Calculated properties

Calculations on ZrOSe [Pnma, No. 62] with r2SCAN+rVV10 yield an enthalpy of formation of -2.6 eV per atom. Calculations on LiOs2Be7Si2 [P3m1] with DFT (r2SCAN) yield an enthalpy of formation of -0.3 eV per atom. Calculations on BaPt3P [P4/nmm, No. 129] with DFT (r2SCAN) yield an enthalpy of formation of -0.9 eV per atom. Calculations on AgPb2InS4 [C2/m] with r2SCAN+rVV10 yield an enthalpy of formation of -0.6 eV per atom. Calculations on Cs6PtO2 [P-31m] with r2SCAN+rVV10 yield an enthalpy of formation of -0.8 eV per atom. Calculations on monoclinic tungsten(IV) oxide with r2SCAN+U yield an enthalpy of formation of -2.0 eV per atom. In the lab, WO2 (P21/c) shows a formation enthalpy of -137 kcal/mol, or -1.98 eV/atom. Calculations on BaSrNH [P21/m, No. 11] with r2SCAN+rVV10 yield an enthalpy of formation of -0.8 eV per atom. With DFT (r2SCAN), we obtain for ytterbium [Fm-3m, No. 225] an enthalpy of formation of 0.0 eV per atom.